DFT results

Calculations on the reaction N-WCl4* + N2H4 → N-WCl3(NHNH2)* + HCl (co-reactant's ligand exchange; following N-H* + WCl5 → N-WCl4* + HCl; the grafted W is bonded to one N of the surface; one surface proton has also moved) on β-Si3N4(0001) with mixed NH2 (6.0 per nm²) and NH (6.0 per nm²) termination (surface supercell of 1.50 nm²) with r2SCAN+rVV10 (remark: not checked against measurements) yield a binding energy before reaction (negative if bound) of -1.11 eV, an E(separated products) − E(separated reactants) of 0.56 eV, an energy of the separated products relative to the separated reactants, at the best site found of 0.35 eV, a reaction energy ΔE, separated reactants → adsorbed products (before desorption) of 0.10 eV and a desorption energy of the gaseous product of 0.45 eV.